{"compound": "HfTaTe4", "space_group": "P2/m", "system": "sheet, 1 layer", "method": "r²SCAN+rVV10", "work function φ [eV]": 4.55}
{"compound": "W2CoB2", "space_group": "Immm", "system": "(100) surface, 9.5 Å film", "method": "DFT (PBEsol)", "work function φ [eV]": 4.83}